Task: estimate the r2SCAN+rVV10 result for an Ag adatom on Cu(100).
Answer: nearest Cu neighbor distance in the transition-state geometry of the most favorable hop 2.47 angstrom, elevation above the unadsorbed surface's outermost atom at the activated state of the easiest hop 2.04 angstrom, Bader charge at the transition state of the lowest-barrier hop -0.01 e and magnitude of the adatom's Hirshfeld magnetic moment (spin only) at the easiest hop's transition state 0.00 μB